Calculated properties

InB₃As₂SbP [Pm] by HISS -> volume 19 Å³/atom